Simulation summary

| crystal | method | remark | result |
|---|---|---|---|
| single W adatom on the Cu(100) surface whose outermost layer is one-quarter Ga | transition-state theory on PBEsol with r²SCAN+rVV10's prefactor | not checked against measurements; the adatom is metastable, as it's lower once it enters or rearranges the surface; functionals disagree on its spin; the added element's arrangement is assumed | rate constant k_hop(25 °C) per path, easiest direction 0.00053 s⁻¹; rate constant k_hop(100 °C) per path, easiest direction 0.73 s⁻¹; rate constant k_hop(250 °C) per path, easiest direction 2800 s⁻¹; rate constant k_hop(400 °C) per path, easiest direction 270000 s⁻¹ |
| single Y adatom on a WS2 monolayer | transition-state theory on r²SCAN+rVV10 | this method missed its lab check on barriers; the prefactor is assumed, and may be tenfold off | rate constant k_hop(25 °C) per path, easiest direction 11000 s⁻¹; rate constant k_hop(100 °C) per path, easiest direction 780000 s⁻¹; rate constant k_hop(250 °C) per path, easiest direction 1.1e+08 s⁻¹; rate constant k_hop(400 °C) per path, easiest direction 1.9e+09 s⁻¹ |
| adsorbed Al monomer on Mo(110) stretched biaxially by 1.5% | transition-state theory on RPBE with r²SCAN+rVV10's prefactor | not checked against measurements | rate constant k_hop(25 °C) per path, easiest direction 140000 s⁻¹; rate constant k_hop(100 °C) per path, easiest direction 4.4e+06 s⁻¹; rate constant k_hop(250 °C) per path, easiest direction 2.3e+08 s⁻¹; rate constant k_hop(400 °C) per path, easiest direction 2e+09 s⁻¹ |
| a single Zn adatom on Si(100)-(2×1), with one H on each dimer atom | transition-state theory on rev-vdW-DF2 with r²SCAN+rVV10's prefactor | the same calculation in r2SCAN+rVV10 missed its lab check on barriers; only a scale, as the barrier is under 3 kT | rate constant k_hop(25 °C) per path, easiest direction 9.3e+11 s⁻¹; rate constant k_hop(100 °C) per path, easiest direction 1.5e+12 s⁻¹; rate constant k_hop(250 °C) per path, easiest direction 2.5e+12 s⁻¹; rate constant k_hop(400 °C) per path, easiest direction 3.4e+12 s⁻¹ |
| single Al adatom on monolayer h-BN under 3% of biaxial tension | transition-state theory on rev-vdW-DF2 with r²SCAN+rVV10's prefactor | the same calculation in r2SCAN+rVV10 missed its lab check on barriers; only a scale, as the barrier is under 3 kT | rate constant k_hop(25 °C) per path, easiest direction 3.9e+11 s⁻¹; rate constant k_hop(100 °C) per path, easiest direction 6.3e+11 s⁻¹; rate constant k_hop(250 °C) per path, easiest direction 1.1e+12 s⁻¹; rate constant k_hop(400 °C) per path, easiest direction 1.5e+12 s⁻¹ |
| single platinum adatom on rhodium (111) subjected to 3% in-plane biaxial compression | transition-state theory on RPBE with PBEsol's prefactor | not checked against measurements | rate constant k_hop(25 °C) per path, easiest direction 2e+09 s⁻¹; rate constant k_hop(100 °C) per path, easiest direction 7.5e+09 s⁻¹; rate constant k_hop(250 °C) per path, easiest direction 3.5e+10 s⁻¹ |
| a single Cr adatom on Ru(0001) | transition-state theory on PBEsol with r²SCAN+rVV10's prefactor | the same calculation in r2SCAN+rVV10 missed its lab check on barriers; the saddle is unconfirmed; functionals disagree on its spin | rate constant k_hop(25 °C) per path, easiest direction 93000 s⁻¹; rate constant k_hop(100 °C) per path, easiest direction 2.9e+06 s⁻¹; rate constant k_hop(250 °C) per path, easiest direction 1.5e+08 s⁻¹; rate constant k_hop(400 °C) per path, easiest direction 1.3e+09 s⁻¹ |
| single Mg adatom on a MoSe2 monolayer | transition-state theory on r²SCAN+rVV10 | this method missed its lab check on barriers; only a scale, as the barrier is under 3 kT | rate constant k_hop(100 °C) per path, easiest direction 2.3e+11 s⁻¹; rate constant k_hop(250 °C) per path, easiest direction 5.3e+11 s⁻¹; rate constant k_hop(400 °C) per path, easiest direction 8.3e+11 s⁻¹ |